the reaction BH3* → BH2* + H* on Mo(110) precovered with 8.0 O per nm² (1.12 nm² cell) was studied in harmonic transition-state theory on r²SCAN+rVV10//rev-vdW-DF2 (remark: the same calculation in rev-vdW-DF2 missed its lab check on clean surfaces' barriers; any barrier to entering the layer is left out), where its log10 of the reaction probability per collision from the gas (300 °C, if the layer doesn't block it) equals 0.0.

Within harmonic transition-state theory on RPBE//rev-vdW-DF2, the reaction HI* → H* + I* on Rh(111) precovered with 6.0 I per nm² (1.01 nm² cell) (remark: any barrier to entering the layer is left out; the saddle is mainly another motion than the bond's breaking) is found to have a log10 of the reaction probability per collision from the gas (300 °C, if the layer doesn't block it) of -7.4.

the reaction Ru(C6H6)(chd)* → Ru(C6H6)* + chd* on Ru(0001) precovered with 10.1 H per nm² (1.59 nm² cell, chd: 1,3-cyclohexadiene) was studied in harmonic transition-state theory on RPBE//rev-vdW-DF2 (remark: the search may have missed a lower arrangement of the layer; only an estimate, as no saddle converged; may be too fast, as any rise to the separated fragments isn't counted), where its log10 of the reaction probability per collision from the gas (300 °C, if the layer doesn't block it) equals -56.1.